Calculated properties

HSE06 predicts that tetragonal AuP4Sn5 in I4/mmm (remark: doubtful: it includes the strain energy of another functional's geometry) has an enthalpy of formation of 0.03 eV/atom.
HSE06+D3(BJ) gives monoclinic Hf3Se6SnTe2 in Cm (remark: doubtful: it includes the strain energy of another functional's geometry) an enthalpy of formation of -1.09 eV/atom.
r2SCAN predicts that orthorhombic CrFe2Mo3 in Amm2 (remark: doubtful) has an enthalpy of formation of 0.18 eV/atom.
r2SCAN+SOC gives tetragonal Ge3Ta4V in I4/mcm (remark: doubtful: it includes the strain energy of another functional's geometry) an enthalpy of formation of -0.42 eV/atom.
LDA predicts that Fe5CoRh2 in I4/mmm has an enthalpy of formation of 0.09 eV/atom.
PET-OMAD-S (machine-learned potential) predicts that tetragonal Pd4Si in P4/nbm has an enthalpy of formation of -0.49 eV/atom.
rev-vdW-DF2 gives HfPtSi in P21/m (remark: doubtful: it includes the strain energy of another functional's geometry) an enthalpy of formation of -1.13 eV/atom.
PBEsol predicts that orthorhombic As3Pt2SbSr2 in Amm2 has an enthalpy of formation of -0.81 eV/atom.